arsenic impurity at the CSL Σ5 (310)[001] symmetric tilt boundary in fcc copper, Cu-site substitution at the site of greatest compression, GB area per solute 0.81 nm² by r²SCAN (remark: this method missed its lab check) -> segregation energy from a substitutional site in bulk Cu (negative if bound) -0.59 eV